First-principles data

rhombohedral Y3Au4 (No. 148) was studied in DFT (PBEsol), where its density of states within about 0.4 eV of the Fermi energy equals 0.602 states/eV per atom.